Calculated properties

formula & system & method & remark & ω_max(Γ) [cm-1] \\
\hline
gamma-iron disilicide & -1% biaxial strain parallel to (111) & hybrid DFT (HSE06) & without LO-TO splitting & 339 \\